| Formula | Symmetry | Theory | Remark | Result |
|---|---|---|---|---|
| ThIrAlH2 | P63/mmc | DFT-r2SCAN | - | largest atomic moment 0.06 μB; magnetisation 0.07 T; size of the spin polarisation at Fermi level 45 % |
| Ni23RuO24 | C2/m | r2SCAN+U | - | largest atomic moment 1.66 μB; magnetisation 0.05 T; lead of parallel spins over the best other order -102 meV per magnetic atom |
| Mo7Si15BAsO48 | P1 | r2SCAN+U | the magnetic order is undecided | largest atomic moment 1.05 μB; magnetisation 0.03 T; lead of parallel spins over the best other order -4 meV per magnetic atom |
| Sr9Bi3Ir8O36 | R3 | DFT-r2SCAN | - | largest atomic moment 1.01 μB; magnetisation 0.00 T |
| Mo12FeSi3 | Pmmm | DFT-r2SCAN | - | largest atomic moment 2.89 μB; magnetisation 0.00 T; size of the spin polarisation at Fermi level 0.00 %; lead of parallel spins over the best other order -118 meV per magnetic atom |
| Rb2SrV2O6 | I4/mmm | DFT-r2SCAN | - | largest atomic moment 0.68 μB; magnetisation 0.00 T; lead of parallel spins over the best other order -41 meV per magnetic atom |
| NiSnTeO6 | P-31c | DFT-HSE06 | the magnetic order is undecided | largest atomic moment 1.71 μB; magnetisation 0.00 T; lead of parallel spins over the best other order 0.0 meV per magnetic atom |
| Ca7Y8Mn8GeNb8O48 | P1 | DFT-r2SCAN | - | largest atomic moment 4.12 μB; magnetisation 0.00 T; lead of parallel spins over the best other order -8 meV per magnetic atom |